## low-density amorphous InGaZnO4 (5.24 g/cm³), Ga atom (with a share of the trapped electrons; neighbours O at 1.87, 1.89 and 1.92 Å; nearest metal Zn at 2.46 Å; 3.07 Å from the defect) at interstitial H (charge -1; as a hydroxyl; nearest metals Zn at 2.7 Å, In at 2.7 Å, Ga at 3.0 Å, Ga at 3.1 Å and In at 3.2 Å)
LAK on r²SCAN geometries results
remark: such values missed their lab check; a learned potential made the glass; metals trap two of the electrons, and in HSE06 such forms are almost never as stable as charge +1; includes a lasting rearrangement of the glass; the sign means little, as η is near 1
⁷¹Ga NMR quadrupolar coupling parameter C_Q: 12.5 MHz
EFG tensor asymmetry: 0.96